Simulation summary

Crystal & System & Method & Remark & Initial-state O 1s core-level binding energy shift relative to the O average in the defect-free film [eV] & O 1s binding energy shift without final-state effects, relative to the same atom in the absence of the defect [eV] \\
\hline
non-crystalline InGaZnO4 & O atom (neighbours Ga at 1.87 Å (which has 4 O), In at 2.07 Å (5 O), In at 2.13 Å (4 O); 3.26 Å from the defect) at an O vacancy (charge 0; the missing O was bonded to 2 In and 1 Ga; nearest metals In at 1.9 Å, In at 1.9 Å, Ga at 3.0 Å, In at 3.1 Å and Ga at 3.5 Å) & DFT (r2SCAN) & not checked against measurements; a learned potential made the glass; with the core hole its sign may differ & -0.28 & -0.97 \\